- V2Os3Al in P-3m1: r2SCAN density 14.36 g/cm³, energy above competing phases 8 meV/atom, cohesive energy 6.70 eV/atom, states at Fermi level 0.63 per eV per atom
- BFeSi in C2/m, no. 12: r2SCAN density 5.25 g/cm³, energy above competing phases 58 meV/atom, cohesive energy 5.35 eV/atom, states at Fermi level 0.09 per eV per atom
- O₉Rb₂Ti₄ in C2/m, no. 12: r2SCAN+U shear modulus 37 GPa, Young's modulus 95 GPa
- N₄₈SbSc₁₅W₁₆ in R3, no. 146: r2SCANh computed band gap with spin-orbit coupling 0.92 eV, density 7.92 g/cm³, energy above competing phases 85 meV/atom